Simulation summary

Crystal, Space group, Method, Result
monoclinic CrSeTe, C2/m, r²SCAN+rVV10, resistivity times mean free path along worst axis 36.1 ×10⁻¹⁶ Ω m²; spin polarisation of current -1 %
orthorhombic As2Ba2Be, Ibam, r²SCAN+rVV10, "electrons per atom (filled shells, Ba 5p) 6.0; band centre from the valence band top (filled shells, Ba 5p) -13.43 eV; electrons per atom (filled shells, As 4s) 1.6; band centre from the valence band top (filled shells, As 4s) -9.76 eV; electrons per atom (filled shells, As 4p) 4.5; band centre from the valence band top (filled shells, As 4p) -1.76 eV"
tetragonal Ce4CmO10, I4/mmm, r²SCAN shifted to the HSE06 gap, refractive index at long wavelengths 2.49; electronic permittivity 6.21; refractive index at 589 nm 2.78; birefringence at long wavelengths 0.010; birefringence at 589 nm 0.006; onset of direct absorption at 1 per μm 2.09 eV
tetragonal Cu2F6Fr, I41/amd, r2SCAN, mean Bader basin volume (Fr) 39.2 Å³; mean Bader basin volume (Cu) 7.6 Å³; mean Bader basin volume (F) 13.4 Å³